compound & case & theory & remark & stable charge state q for any EF in the a-InGaZn₄O₇ gap [e] \\
\hline
In_Al point defect close to the interface of amorphous Al₂O₃ on amorphous InGaZn₄O₇ & distance to interface 2 = 5.1 Å, in a-Al₂O₃, O coordination number 5 & HISS & one site in one model; shallow levels aren't counted & 0.00 \\